According to PBEsol+D3(BJ), In5GaSbAs5 in Cm (remark: doubtful: it includes the strain energy of another functional's geometry) has an energy of mixing from In5GaAs6 and In5GaSb6 in the Cm structure of 9.078 meV/atom.